At the r²SCAN on r²SCAN+rVV10 geometries level, an isolated slab with 8 metal-atom layers built from bulk P42/nmc HfO<sub>2</sub> in the (100) orientation (reference cell for hkl: 3.6 × 3.6 × 5.2 Å, O → NH substitutions per face: 3 per 37 Å²) (remark: not checked against measurements; it may have no barrier to the lower form; sensitive to the arrangement of H; only metastable) shows an absolute vacuum-level difference between the two surfaces of 0.00 eV.
According to PBEsol on r²SCAN+rVV10 geometries, a free-standing (001) film of 8 cation layers cut from tetragonal (P42/nmc) ZrO2 (indexed on a 3.6 × 3.6 × 5.2 Å cell, with 2 H2O taken up on each face per 26 Å² cell) (remark: not checked against measurements; it may have no barrier to the lower form; sensitive to the arrangement of H; only metastable) has an absolute vacuum-level difference between the two surfaces of 0.01 eV.
According to r²SCAN+rVV10, a free-standing (011) slab of monoclinic (P21/c) Hf<sub>0.5</sub>Zr<sub>0.5</sub>O<sub>2</sub> with 8 cation layers (alternating planes of hafnium and zirconium, uptake of 1 H<sub>2</sub>O per 38 Å² cell on each face) (remark: not checked against measurements; sensitive to the arrangement of H) has an absolute vacuum-level difference between the two surfaces of 0.01 eV and a change in ionization potential relative to the bare film (from the bulk VBM, averaged over both surfaces) of -0.14 eV.
At the PBEsol on r²SCAN+rVV10 geometries level, a free-standing (100) film of 6 cation layers cut from brookite (Pbca) TiO2 (indexed on a 9.2 × 5.4 × 5.1 Å cell, with 1 HCl taken up on each face per 28 Å² cell) (remark: not checked against measurements; sensitive to the arrangement of H) shows an absolute vacuum-level difference between the two surfaces of 0.01 eV.